DFT results

Calculations on Co at the Σ5 (210)[001] symmetric tilt grain boundary in bcc Nb (substituting for Nb on the boundary plane, one solute atom per 0.98 nm²) with r²SCAN (remark: this method missed its lab check; the two sides sheared, so it depends on the coverage) yield a solute binding energy relative to a substitutional site in bulk Nb, negative if bound of -0.40 eV.